## reaction Al(C2H5)2(hfac)* → Al(C2H5)(hfac)* + C2H5* on Al/Cu-terminated θ-CuAl2(101), hfac: hexafluoroacetylacetonate
harmonic transition-state theory on RPBE//rev-vdW-DF2 results
remark: an earlier saddle may be higher; further bonds break past the saddle; the reactant is unbound in this method, so this means little
log₁₀ of the forward rate constant kf (s⁻¹) at 200 °C: 11.1
log₁₀ of the forward rate constant kf (s⁻¹) at 300 °C: 11.5
log₁₀ of the forward rate constant kf (s⁻¹) at 400 °C: 11.8

## the reaction CF2O* → CFO* + F* on Rh(100)
harmonic transition-state theory on optB88-vdW//rev-vdW-DF2 results
remark: the same calculation in rev-vdW-DF2 missed its lab check on barriers
log₁₀ of the forward rate constant kf (s⁻¹) at 200 °C: 12.1
log₁₀ of the forward rate constant kf (s⁻¹) at 300 °C: 12.3
log₁₀ of the forward rate constant kf (s⁻¹) at 400 °C: 12.4
base-10 logarithm of the per-site reverse rate constant in s⁻¹ at 300 °C and unit coverages: 3.6
reactive sticking coefficient at 300 °C (log10): 0.0